Q: What does r²SCAN+rVV10 give for a 6-atom Ni cluster on bare WC(0001), ending in W (unreacted with the surface) (remark: this method missed its lab check; a larger cell may hold a lower, longer shape)?
A: The energy of the heaped or upright form less the flat-lying form is 1.50 eV.

Q: What does PBEsol give for rhenium cluster (n = 6) on a graphene support (prior to any reaction with the substrate) (remark: the same calculation in r2SCAN+rVV10 missed its lab check)?
A: The energy of the heaped or upright form less the flat-lying form is -3.92 eV.

Task: estimate the r²SCAN+rVV10 result for a 2-atom W cluster on TiN(111), with a full layer of O in the places of the next N, and H on one O in three (unreacted with the surface) (remark: this method missed its lab check; rests on an intact structure that is metastable against reacting with the surface; an idealized termination).
Answer: energy of the heaped or upright form less the flat-lying form 0.49 eV

Task: estimate the r²SCAN+rVV10 result for a 3-atom Mo cluster on bare rutile TiO2(110) (unreacted with the surface) (remark: this method missed its lab check; depends on the slab's thickness).
Answer: energy of the heaped or upright form less the flat-lying form 0.07 eV

Q: What does PBEsol give for a 3-atom Ti cluster on single-layer hexagonal BN (prior to any reaction with the substrate) (remark: the same calculation in r2SCAN+rVV10 missed its lab check)?
A: The energy of the heaped or upright form less the flat-lying form is 1.60 eV.

Task: estimate the RPBE result for cluster of 4 Ni atoms on W(110) (prior to any reaction with the substrate) (remark: the same calculation in r2SCAN+rVV10 missed its lab check).
Answer: energy of the heaped or upright form less the flat-lying form 1.70 eV

Task: estimate the RPBE result for cluster of 6 Al atoms on Ti(0001) (prior to any reaction with the substrate) (remark: the same calculation in r2SCAN+rVV10 missed its lab check; a larger cell may hold a lower, longer shape; rests on an intact structure that is metastable against reacting with the surface; the slab's magnetism may be an artefact).
Answer: energy of the heaped or upright form less the flat-lying form 0.48 eV

Task: estimate the RPBE result for cluster of 6 Sn atoms on Ru(0001) (prior to any reaction with the substrate) (remark: the same calculation in r2SCAN+rVV10 missed its lab check).
Answer: energy of the heaped or upright form less the flat-lying form 1.27 eV

Task: estimate the r²SCAN+rVV10 result for a 4-atom Rh cluster on bare β-Mo2N(001) (unreacted with the surface) (remark: this method missed its lab check; the slab's magnetism may be an artefact).
Answer: energy of the heaped or upright form less the flat-lying form 0.98 eV

Q: What does rev-vdW-DF2 give for a 5-atom Au cluster on bare GaAs(110) (unreacted with the surface) (remark: the same calculation in r2SCAN+rVV10 missed its lab check; may include a change of the surface itself; a larger cell may hold a lower, longer shape; the flat form isn't level)?
A: The energy of the heaped or upright form less the flat-lying form is 0.35 eV.

Q: What does rev-vdW-DF2 give for the GaN(10-10)-supported Pt_3 cluster (bare support) (prior to any reaction with the substrate) (remark: the same calculation in r2SCAN+rVV10 missed its lab check)?
A: The energy of the heaped or upright form less the flat-lying form is 0.71 eV.

Q: What does rev-vdW-DF2 give for a supported Ta_6 cluster on 1L HfS2 (1T polytype) (prior to any reaction with the substrate) (remark: the same calculation in r2SCAN+rVV10 missed its lab check; rests on an intact structure that is metastable against reacting with the surface)?
A: The energy of the heaped or upright form less the flat-lying form is -1.89 eV.

Q: What does rev-vdW-DF2 give for a 5-atom In cluster on α-cristobalite SiO2(101) at 4.9 F nm⁻² (prior to any reaction with the substrate) (remark: the same calculation in r2SCAN+rVV10 missed its lab check)?
A: The energy of the heaped or upright form less the flat-lying form is 0.02 eV.

Q: What does rev-vdW-DF2 give for Pt_3 on single-layer WSe2 (prior to any reaction with the substrate) (remark: the same calculation in r2SCAN+rVV10 missed its lab check; the program warned about an electronic state)?
A: The energy of the heaped or upright form less the flat-lying form is -0.75 eV.

Q: What does RPBE give for cluster of 5 Ta atoms on Cu(100) (prior to any reaction with the substrate) (remark: the same calculation in r2SCAN+rVV10 missed its lab check)?
A: The energy of the heaped or upright form less the flat-lying form is -0.71 eV.

Task: estimate the r²SCAN+rVV10 result for a 5-atom W cluster on bare tetragonal W2N(001), of the β-Mo2N type (unreacted with the surface) (remark: this method missed its lab check; rests on an intact structure that is metastable against reacting with the surface; the slab's magnetism may be an artefact; the surface is metastable, as it has a lower form).
Answer: energy of the heaped or upright form less the flat-lying form 0.14 eV

Task: estimate the PBEsol result for cluster of 3 Cu atoms on Ag(111) (prior to any reaction with the substrate) (remark: the same calculation in r2SCAN+rVV10 missed its lab check).
Answer: energy of the heaped or upright form less the flat-lying form 0.84 eV

Q: What does r²SCAN+rVV10 give for Mo_6/β-Si3N4(0001) (bare surface) (prior to any reaction with the substrate) (remark: this method missed its lab check; an atom lies within the surface; the program warned about an electronic state; the surface is metastable, as it has a lower form; the flat form isn't level)?
A: The energy of the heaped or upright form less the flat-lying form is 0.64 eV.

Task: estimate the r²SCAN+rVV10 result for a 4-atom Ru cluster on bare ZrN(100) (unreacted with the surface) (remark: this method missed its lab check).
Answer: energy of the heaped or upright form less the flat-lying form 0.08 eV

Q: What does r²SCAN+rVV10 give for an adsorbed gold cluster of 2 atoms on clean monoclinic HfO2(-111) (prior to any reaction with the substrate) (remark: this method missed its lab check)?
A: The energy of the heaped or upright form less the flat-lying form is 0.79 eV.

Task: estimate the HSE06+D3(BJ)//r²SCAN+rVV10 result for the AlN(10-10)-supported Sn_4 cluster (bare support) (prior to any reaction with the substrate) (remark: the same calculation in r2SCAN+rVV10 missed its lab check; the program warned about an electronic state).
Answer: energy of the heaped or upright form less the flat-lying form 1.08 eV

Task: estimate the r²SCAN+rVV10 result for cluster of 6 Ag atoms on Mo(110) (prior to any reaction with the substrate) (remark: this method missed its lab check).
Answer: energy of the heaped or upright form less the flat-lying form 0.97 eV

Task: estimate the HSE06+D3(BJ)//r²SCAN+rVV10 result for Ni4 cluster on freestanding monolayer MoS2 with one in 16 top S atoms missing (prior to any reaction with the substrate) (remark: the same calculation in r2SCAN+rVV10 missed its lab check).
Answer: energy of the heaped or upright form less the flat-lying form -0.92 eV

Task: estimate the PBEsol result for a 2-atom Sn cluster on bare Ta-terminated θ-TaN(0001) (prior to any reaction with the substrate) (remark: the same calculation in r2SCAN+rVV10 missed its lab check).
Answer: energy of the heaped or upright form less the flat-lying form 2.99 eV

Task: estimate the r²SCAN+rVV10 result for a 6-atom Ag cluster on hydroxylated α-Al2O3(0001), with 15.3 bridging OH per nm² (unreacted with the surface) (remark: this method missed its lab check; the flat form isn't level).
Answer: energy of the heaped or upright form less the flat-lying form -0.03 eV

Task: estimate the rev-vdW-DF2 result for a 3-atom Cu cluster on bare Si0.5Ge0.5(100), with buckled dimers (p(2×2)) (prior to any reaction with the substrate) (remark: the same calculation in r2SCAN+rVV10 missed its lab check; may include a change of the surface itself; an atom lies within the surface).
Answer: energy of the heaped or upright form less the flat-lying form 0.13 eV

Task: estimate the PBEsol result for a 3-atom Ta nanocluster on the CH3-capped Si(111) surface, one CH3 per top Si atom (prior to any reaction with the substrate) (remark: the same calculation in r2SCAN+rVV10 missed its lab check; may include a change of the surface itself; rests on an intact structure that is metastable against reacting with the surface).
Answer: energy of the heaped or upright form less the flat-lying form -1.35 eV

Q: What does r²SCAN+rVV10 give for a 2-atom Ni cluster on monolayer WS2 (unreacted with the surface) (remark: this method missed its lab check)?
A: The energy of the heaped or upright form less the flat-lying form is 1.39 eV.

Task: estimate the PBEsol result for cluster of 6 W atoms on Ta(110) (prior to any reaction with the substrate) (remark: the same calculation in r2SCAN+rVV10 missed its lab check).
Answer: energy of the heaped or upright form less the flat-lying form 1.81 eV

Q: What does r²SCAN+rVV10 give for a 4-atom Rh cluster on monolayer MoSe2 (unreacted with the surface) (remark: this method missed its lab check; the flat form isn't level)?
A: The energy of the heaped or upright form less the flat-lying form is -0.78 eV.

Task: estimate the r²SCAN+rVV10 result for the IrO2(110)-supported Ru_4 cluster (bare support) (prior to any reaction with the substrate) (remark: this method missed its lab check; the thin slab distorts).
Answer: energy of the heaped or upright form less the flat-lying form 1.44 eV

Q: What does RPBE give for cluster of 5 Co atoms on Pt(111) (prior to any reaction with the substrate) (remark: the same calculation in r2SCAN+rVV10 missed its lab check)?
A: The energy of the heaped or upright form less the flat-lying form is 0.54 eV.